Computed values

r2SCAN on HSE06 geometries predicts that a gallium vacancy adjacent to an interstitial fluorine atom in α-GaN (charge +1, spin 3/2, about C3v symmetry, nucleus: Ga with 4 N at 1.94 to 1.95 Å, 3.46 Å from the atom with the most spin, mean of 3 alike) (remark: a state with opposed spins is lower; the ground state is unsure; the isotropic part lacks core polarization; in a test radical the isotropic part was over 25% off the all-electron value) has a Fermi contact term for ⁶⁹Ga of -2.95 MHz and an axial hyperfine coupling constant b of ⁶⁹Ga (with A∥ = a + 2b) of 0.23 MHz. DD-PBE0 on HSE06 geometries gives a gallium–oxygen divacancy in GaInO4Zn (space group #10) (Ga and Zn ordered in rows, charge 0, spin 1/2, on the O site with 2 Ga and 2 Zn at a mean 1.99 Å, about C1 symmetry, nucleus: Ga with 5 O at 1.87 to 2.17 Å, 1.88 Å from the atom with the most spin) (remark: the isotropic part lacks core polarization) a Fermi contact term for ⁶⁹Ga of -95.2 MHz and an axial hyperfine coupling constant b of ⁶⁹Ga (with A∥ = a + 2b) of -0.79 MHz. DD-PBE0 on HSE06 geometries predicts that a gallium vacancy in monoclinic Ga2O3 (charge +2, spin 3/2, on the Ga site with 4 O at a mean 1.84 Å, about C1 symmetry, nucleus: Ga with 6 O at 1.92 to 2.09 Å, 2.0 Å from the atom with the most spin) (remark: a lower, rearranged state exists; the state is in doubt; the ground state is unsure; the isotropic part lacks core polarization) has a Fermi contact term for ⁶⁹Ga of -25.5 MHz and an axial hyperfine coupling constant b of ⁶⁹Ga (with A∥ = a + 2b) of -0.30 MHz. DD-PBE0 on HSE06 geometries predicts that an interstitial carbon atom in ZB AsGa (charge 0, spin 1, about Cs symmetry, nucleus: Ga with 1 C at 1.97 Å and 3 As at 2.43 to 2.54 Å, 1.97 Å from the atom with the most spin, the lower in isotropic coupling's size of 2 such) (remark: the isotropic part lacks core polarization) has a Fermi contact term for ⁶⁹Ga of 88.0 MHz and an axial hyperfine coupling constant b of ⁶⁹Ga (with A∥ = a + 2b) of 4.11 MHz.